Calculated properties

At the r2SCAN level, HfGe$_{2}$ on a c-BN(110) substrate shows an interface energy per unit area of 2.63 J m⁻².

At the r2SCAN level, MgB$_{2}$ on a β-Ga$_{2}$O$_{3}$(100) substrate shows an interface energy per unit area of -1.16 J m⁻².